Calculations on Cd3HgS2Te2 (space group R3m) with DFT (r2SCAN) yield a V/N of 30 A^3/atom.

Calculations on HfSeTe (space group P3m1) (+3% biaxial strain in the (0001) plane, other dimensions held) with HSE06+D3(BJ) yield a calculated minimum direct band gap of 1.403 eV, a strain energy E$_s$ of 16.83 meV atom⁻¹ and an average in-plane stress (tensile positive) of 3.428 GPa.

With MACE-MPA-0 (machine-learned potential), we obtain for AlAsGa$_4$P$_4$ (space group No. 44) a lowest q = 0 optical phonon frequency ν$_{opt}$ (minus sign if imaginary) of 68.81 cm^-1.

With hybrid DFT (HSE06), we obtain for Li2MgSnSe2Te2 (space group C2) a V/N of 29 A^3/atom.

With DFT (PBEsol), we obtain for LuCuSi (space group P63mc) (+2% biaxial strain in the (0001) plane) (remark: without LO-TO splitting) a maximum zone-center phonon frequency (no LO-TO splitting) of 306 cm^-1.

With DD-RSH-CAM, we obtain for HgS$_3$SeZn$_3$ (space group No. 160) a calculated E$_g$ of 2.5 eV.

Calculations on Er2ScInO (space group P4/mmm) with SevenNet-l3i5 (machine-learned potential) yield a formation energy per atom of -1.6 eV per atom.

Calculations on CaGe$_2$Sn$_2$ (space group No. 12) with hybrid DFT (HSE06) yield a D(E) averaged from about 0.4 eV below to about 0.4 eV above E$_F$ of 0.237 states/eV per atom.